Simulation summary

| Compound | Case | Theory | Remark | Result |
|---|---|---|---|---|
| H-terminated Si(100)-(2×1) (one H per dimer atom) | band of the Si-H stretch of SiH bonded to three Si (2 modes per cell) at the reacting site before the step Si-H* + HfI4 → Si-HfI3* + HI, 1.2 nm² cell | DFT-PBEsol | - | harmonic freq. (intensity-weighted avg.) 2095 cm^-1 |
| amorphous SiO₂ with surface trimethylsilyloxy (2.1 nm⁻²) and OH (2.1 nm⁻²) species | band of the Si-O stretch of OH bonded to Si (mixed with the bend of OH bonded to Si; motion of the slab's own bonds; one mode per cell), 1.5 nm² cell | rev-vdW-DF2 | such values missed their lab check in r2SCAN+rVV10; one small patch, and a learned potential made the glass | harmonic wavenumber 896 cm^-1 |